DFT results

## α-quartz SiO2, Al-Ge pair (Al(Si)–Ge(Si)), net spin 2 μB at charge +1 and 1 μB at charge 0, in a metastable form at charge +1
HISS + one-dimensional multiphonon theory with HSE06 coupling results
remark: the pair isn't bound at some charges; the carrier changes its orbital on the way; such values missed their lab check badly, and real capture can be far faster
direct multiphonon capture cross-section at 300 K (hole capture at charge 0): 5.2e-16 cm²

## 4H-SiC (P63mc), Ge on Si's site next to a vacancy of Si, on the hexagonal site of Si and the hexagonal site of Si, net spin 3 μB at charge -1 and 2 μB at charge -2, in a metastable form at charge -2
DD-r2SCAN + one-dimensional multiphonon theory with HSE06 coupling results
remark: the spin is unsure; the pair isn't bound at some charges; from an extrapolated curve; such values missed their lab check badly, and real capture can be far faster
direct multiphonon capture cross-section at 300 K (electron capture at charge -1): 1.1e-18 cm²

## zinc-blende GaP, Nb substituting for Ga (Nb(Ga)), net spin 1 μB at charge +1 and 2 μB at charge 0
r2SCAN + one-dimensional multiphonon theory with HSE06 coupling results
remark: other routes probably dominate; such values missed their lab check badly, and real capture can be far faster
direct multiphonon capture cross-section at 300 K (hole capture at charge 0): 6.7e-19 cm²

## ZrHfO4 (Pc), Y-H pair (Y(Zr)–H(i)), net spin 1 μB at charge +1 and 0 μB at charge 0, in a metastable form at charge 0
r2SCAN + one-dimensional multiphonon theory with HSE06 coupling results
remark: the same atoms are lower as another defect; one charge would lose its carrier to a band; the host also self-traps holes; from an extrapolated curve; such values missed their lab check badly, and real capture can be far faster
direct multiphonon capture cross-section at 300 K (hole capture at charge 0): 2.4e-18 cm²

## baddeleyite-type HfO2, hafnium–oxygen divacancy (V(Hf)–V(O)), on the O site with 3 Hf neighbours at a mean 2.08 Å, net spin 0 μB at charge -2 and 1 μB at charge -3, in a metastable form at charge -2
HSE06 + one-dimensional multiphonon theory results
remark: such values missed their lab check badly, and real capture can be far faster
direct multiphonon capture cross-section at 300 K (electron capture at charge -2): 2.3e-19 cm²
direct multiphonon capture cross-section at 150 K (electron capture at charge -2): 1.3e-20 cm²
direct multiphonon capture cross-section at 450 K (electron capture at charge -2): 8.7e-19 cm²
direct multiphonon capture coefficient at 300 K (electron capture at charge -2): 2.2e-12 cm³/s
activation energy of the capture cross-section near 300 K (electron capture at charge -2): 0.09 eV

## β-Si3N4 (P6_3/m), Ge-P pair (Ge(Si)–P(Si)), net spin 1 μB at charge 0 and 0 μB at charge -1, in a metastable form at charge -1
r2SCAN + one-dimensional multiphonon theory with HSE06 coupling results
remark: one charge is never the lowest (negative U); from an extrapolated curve; other routes probably dominate; such values missed their lab check badly, and real capture can be far faster
direct multiphonon capture cross-section at 300 K (hole capture at charge -1): 9.7e-20 cm²

## ZrSiO4 (I41/amd), vacancy of Zr, net spin 1 μB at charge -3 and 0 μB at charge -4
HSE06 + one-dimensional multiphonon theory results
remark: one charge is never the lowest (negative U); the carrier changes its orbital on the way; from an extrapolated curve; near or past the s-wave limit, so it only shows fast capture; such values missed their lab check badly, and real capture can be far faster
direct multiphonon capture cross-section at 300 K (hole capture at charge -4): 6e-13 cm²
direct multiphonon capture cross-section at 150 K (hole capture at charge -4): 1e-12 cm²
direct multiphonon capture cross-section at 450 K (hole capture at charge -4): 4.6e-13 cm²
direct multiphonon capture coefficient at 300 K (hole capture at charge -4): 3.6e-06 cm³/s
activation energy of the capture cross-section near 300 K (hole capture at charge -4): -0.02 eV

## wurtzite GaN (P6_3mc), B-Ca pair (B(Ga)–Ca(Ga)), net spin 1 μB at charge 0 and 0 μB at charge -1
HISS + one-dimensional multiphonon theory with HSE06 coupling results
remark: such values missed their lab check badly, and real capture can be far faster
direct multiphonon capture cross-section at 300 K (electron capture at charge 0): 2.7e-24 cm²
direct multiphonon capture cross-section at 300 K (hole capture at charge -1): 6.5e-15 cm²

## hexagonal BN, antisite N on the B sublattice (N(B)), net spin 0 μB at charge 0 and 1 μB at charge -1
HSE06 + one-dimensional multiphonon theory results
remark: a lower electronic state was found; the same atoms are lower as another defect; one vibration describes it poorly; such values missed their lab check badly, and real capture can be far faster
direct multiphonon capture cross-section at 300 K (electron capture at charge 0): 1.5e-23 cm²
direct multiphonon capture cross-section at 450 K (electron capture at charge 0): 4.1e-21 cm²
direct multiphonon capture coefficient at 300 K (electron capture at charge 0): 1.6e-16 cm³/s
activation energy of the capture cross-section near 300 K (electron capture at charge 0): 0.41 eV